First-principles data

With rev-vdW-DF2, we obtain for Pt(CH₃)₂(CO)₂(g) + 2 H₂O(g) → Pt(s) + 4 CO(g) + 5 H₂(g) (remark: this method missed its lab check, putting depositions too far uphill) an electronic reaction energy of 4.72 eV, a reaction free energy with each gas at 1 bar (200 °C) of 0.12 eV, a reaction free energy with each gas at 1 bar (300 °C) of -0.61 eV and a reaction free energy with each gas at 1 bar (400 °C) of -1.35 eV.
Calculations on the etch step *Si + *NH2 + HBr(g) → *Si-Br + NH3(g) (HBr turning NH2 into NH3; once the site has reacted with 2 HBr) on pristine (0001) facet of β-phase Si₃N₄ (1.50 nm² cell) with HSE06-D3(BJ)//r2SCAN+rVV10 (remark: not checked against measurements; a ligand bridges two atoms, which the equation doesn't show; includes a rearrangement after desorption; the surface is metastable, as it has a lower form) yield a desorption energy of the gaseous product of 2.11 eV.
With r²SCAN, we obtain for an O atom (bonded to 4 In; 3.26 Å from the defect) at an O vacancy holding two H (charge +2; as one H on metal and a hydroxyl; the missing O was bonded to 4 In; nearest metals In at 2.2 Å, In at 2.2 Å, In at 2.2 Å, In at 2.7 Å and In at 3.8 Å) in amorphous In-Ga oxide (In:Ga = 3:1) (remark: not checked against measurements; a learned potential made the glass; without the cell's charged background, about 0.2 eV higher per unit of positive charge; with the core hole its sign may differ) an initial-state O 1s binding-energy shift (relative to its element's mean in the defect-free film) of 0.69 eV and an initial-state O 1s binding-energy shift (relative to the same atom without the defect) of 0.23 eV.
Calculations on the reaction O-H* + O-SnI3* → (O)2SnI2* + HI (later ligand exchange; following O-H* + SnI4 → O-SnI3* + HI; the grafted Sn is bonded to one O of the surface) on a-SiO₂ (4.1 OH/nm²) (1.45 nm² cell) with rev-vdW-DF2//r2SCAN+rVV10 (remark: r2SCAN+rVV10 missed its lab check on barriers; one patch of a glass that a learned potential made) yield an activation barrier of 1.46 eV and a reverse barrier (from the adsorbed products) of 0.38 eV.
With HSE06 on r2SCAN geometries, we obtain for an O atom (bonded to 2 In and 1 Ga; 3.92 Å from the defect) at interstitial H (charge -1; as a hydroxyl; nearest metals Ga at 2.4 Å, Zn at 2.6 Å, In at 2.8 Å, Ga at 3.0 Å and Ga at 3.1 Å) in a-InGaZnO (In:Ga:Zn = 2:3:1) (remark: such values missed their lab check; a learned potential made the glass; metals trap two of the electrons, and in HSE06 such forms are almost never as stable as charge +1; includes a lasting rearrangement of the glass) a quadrupole coupling C_Q of ¹⁷O of 6.23 MHz.
Calculations on MoCl₅ precursor or reactant on a fluorinated hexagonal wurtzite ZnO(101̄0) surface with 11.9 fluorine atoms per nm² (coverage 0.75 per nm², reacted: split into MoCl4 (on O and Zn) and Cl (on Zn), 1 Mo-Cl bond opened) with rev-vdW-DF2//r2SCAN+rVV10 (remark: not checked against measurements; the surface is metastable, as it has a lower form; other products may be lower) yield a reactive adsorption energy from the gas (negative if exothermic) of -2.09 eV.
Calculations on the reaction H(surface) + 1/2 Cl2(g) → Cl(surface) + 1/2 H2(g) on partially Cl-substituted Ge(111):H (one H per top Ge atom, 4.8 H nm⁻² exchanged for Cl) (1.25 nm² cell) with HSE06//r2SCAN+rVV10 (remark: r2SCAN+rVV10 missed its lab check on metals) yield a mean reaction energy (from zero up to this coverage) of -1.43 eV.
Calculations on a Zn atom (with a share of the trapped electrons; neighbours O at 1.94, 1.97 and 2.04 Å; nearest metal In at 2.66 Å; 1.74 Å from the defect) at an O vacancy (charge 0; the missing O was bonded to 2 In, 1 Ga and 1 Zn; nearest metals Zn at 1.7 Å, In at 2.1 Å, In at 2.1 Å, Ga at 2.5 Å and In at 3.3 Å) in a-InGaZnO (In:Ga:Zn = 1:2:1) with LAK ΔSCF on r2SCAN geometries (remark: not checked against measurements; a learned potential made the glass) yield a core-level Zn 2p binding-energy shift (relative to its element's mean in the defect-free film) of -0.56 eV.